Calculated properties

compound  system  functional  remark  diffusion cross section at 100 eV [Å²]  diffusion cross section at 300 eV [Å²]  diffusion cross section at 1000 eV [Å²]  diffusion cross section at 3000 eV [Å²]
isolated neutral Fe–Co diatomic system  lowest-energy electronic solution found, classical scattering integral over the repulsive part of the pair potential, energy as E_CM  scalar-relativistic r²SCAN  not checked against measurements  2.96  1.88  1.03  0.550